Simulation summary

V2AuGa (space group P4/mmm); DFT (PBEsol) (remark: doubtful); heat of formation -0.12 eV atom⁻¹
tetragonal W4CS (space group I-4m2, tetragonal); AM05; heat of formation 0.45 eV atom⁻¹